Simulation summary

We ran PBEsol on Ba3Ga3Ge2SbO14 in P321 and found that its lowest zone-center optical phonon frequency (negative if imaginary) is 71.54 cm-1, its orientationally averaged electronic relative permittivity εr,∞ is 3.642, its long-wavelength refractive index n∞ averaged over polarisation directions is 1.908 and its birefringence (ne − no) is 0.014.